DFT results

Formula  System  Theory  Remark  Result
gaseous Al(iPr)  name: isopropylaluminium  CCSD(T)//ωB97X-D3(BJ)  -  first vertical ionization energy 7.49 eV; adiabatic IE 7.32 eV
methylated a-SiO2 (SiOCH model) with 2.8 Si-CH3 and 1.4 OH per nm²  reaction O-[C4H12NSi]* + RuCp2 → O-Ru(C5H5)* + [C4H12NSi]C5H5 (RuCp2 = bis(cyclopentadienyl)ruthenium) at a full inhibitor layer of bis(dimethylamino)dimethylsilane (bound by SiMe2(NMe2)2 + H* → SiC4H12N* + C2H7N; 0.7 per nm²), 1.45 nm² surface unit cell, gas-phase pressure of 10 Pa  transition-state theory on r²SCAN+rVV10  not checked against measurements; a higher saddle may lie on the way; one patch of a glass that a learned potential made; the slab may have a lower form; with estimated vibrations  log10(A / s⁻¹) for the reaction from the adsorbed state at 250 °C 12.0; decadic logarithm of the rate coefficient in s⁻¹ for reaction out of the adsorbed state at 250 °C -22.1